Computed values

According to SCAN+rVV10, the point defect Al_{Sb} in tetradymite-type Sb2SeTe2 (R-3m, No. 166) (sublattice concentration 1/14) (remark: doubtful: it includes the strain energy of another functional's geometry) has a substitution energy E_sub of -0.99 eV. According to r²SCAN, the point defect Li_{Cu} in Al4CuPd3La2 (P-4m2, No. 115) (sublattice concentration 1/4) has a substitution energy E_sub of 0.23 eV. At the r²SCAN level, the (100) surface of Ag7Al (I4/mmm) (10.1 Å film) shows a surface energy of 1.07 J/m^2. According to PBEsol+DMFT, Fe4Pt3Ni5 (Pm) has a maximum long-time d-shell magnetic moment in the paramagnetic phase of 2.535 μB and a highest instantaneous on-site magnetic moment of the d electrons of 2.775 μB. According to GGA-PBEsol, the (11-20) surface of NaGdSe2 (R-3m) (8.3 Å film) has a total magnetic moment per atom of 1.75 Bohr magnetons per atom. At the GGA-PBEsol level, the point defect Vac_{Rh}^{0} in RhPdCaGe2 (I-4m2, No. 119) (25 atoms per supercell) shows a near-Fermi-level density of states (DOS, window half-width ≈ 0.4 eV) of 0.478 states/eV per atom. At the r²SCAN level, Rh2WMg (P4/mmm, No. 123) shows a formation energy from the elements of -0.33 eV/atom. According to SOGGA, an isolated sheet of Sn2ZrSe6 (P-31m, No. 162) (layer count 2) has a calculated E_g (direct) of 0.448 eV. At the HSE level, the point defect Ga_{Hf}^{0} (6-fold site) in GaHf3C2 (P63/mmc, No. 194) (36 atoms per supercell) shows a near-Fermi-level density of states (DOS, window half-width ≈ 0.4 eV) of 0.201 states/eV per atom. According to GGA-PBEsol, the point defect Tc_{Li}^{0} in TcLiF6 (Fm-3m, No. 225) (32 atoms per supercell) (remark: doubtful: the average over energy may be far from the value at the Fermi level itself, and can even change the other way) has a near-Fermi-level density of states (DOS, window half-width ≈ 0.4 eV) of 0.921 states/eV per atom. At the BLYP level, Cs2MnBr6 (Fm-3m) shows a total magnetic moment per atom of 0.33 Bohr magnetons per atom. At the GAM level, BiCuAgSr2As (Cm, No. 8) (remark: doubtful: it includes the strain energy of another functional's geometry) shows a mixing enthalpy with respect to P-6m2 Sr2AgCuAs2 and P-6m2 Sr2AgCuBi2 of 19.05 meV per atom. At the r²SCAN level, a neutral Y vacancy (next to 3 Ge, 2 Se and 1 Te) in Y6Ge3Se2Te (C2/m) (36-atom cell) shows an average nearest-neighbor outward relaxation at the defect site of -0.018 Å and a largest displacement magnitude among host-lattice atoms of 0.167 Å. According to PET-OMAD-S (machine-learned potential), the (100) GaCsP surface (Immm, No. 71) (d_slab = 5.8 Å) has a surface energy of 0.63 J/m^2. At the HSE12s level, Y substituting for Zr in ZrIrIn5 (P4/mmm) (1 in 4) shows a near-Fermi-level density of states (DOS, window half-width ≈ 0.4 eV) of 0.334 states/eV per atom. According to PET-OMat-S (machine-learned potential), Ga5Co6Ge (Cmmm, No. 65) has a formation energy from the elements of -0.24 eV/atom. According to r2SCAN+rVV10, the (10-10) surface of Ca6NiAs2 (P-62m) (6.8 Å film) has a workfunction of 2.71 eV. According to r²SCAN, the (100) Al2Zn2Sr surface (I4/mmm, No. 139) (d_slab = 6.3 Å) (remark: doubtful) has a near-Fermi-level density of states (DOS, window half-width ≈ 0.2 eV) of 0.596 states/eV per atom. At the GGA-PBEsol level, the (010) TiNi surface (Pnma, No. 62) (d_slab = 6.1 Å) shows a workfunction of 4.38 eV. According to PBEsol+DMFT, Zr3Co2Au (P4/mmm) has a calculated electronic band gap of 0.00 eV. According to GGA-PBEsol, the point defect Ni_{Ga}^{0} in GaNiRuMg (F-43m, No. 216) (32-atom cell, μ_i = μ_i(pure element)) (remark: doubtful) has an E_form of 1.86 eV. At the r²SCAN level, the point defect Al_{P}^{0} (next to 4 Al) in ordered Ga0.5Al2.5N2P (P3m1, No. 156) (36 atoms per supercell) shows an average nearest-neighbor outward relaxation at the defect site of 0.157 Å and a largest displacement magnitude among host-lattice atoms of 0.689 Å. At the PET-MAD-S 1.6 (machine-learned potential) level, the (001) thallium astatide surface (Fm-3m, No. 225) (d_slab = 7.0 Å) shows a surface energy of 0.05 J/m^2. According to r2SCAN+rVV10, Zn substituting for Pt (site 3 of 4) in Pt9AlSn2 (P4/mmm) (1 in 36) has a near-Fermi-level density of states (DOS, window half-width ≈ 0.4 eV) of 0.340 states/eV per atom.